Calculated properties

formula  space group  functional  size of the Ti NMR quadrupolar coupling CQ [MHz]  highest pure quadrupole resonance frequency of titanium [MHz]
monoclinic SrBi4Fe4TiO15  #8  r2SCAN+U  18.3  3.89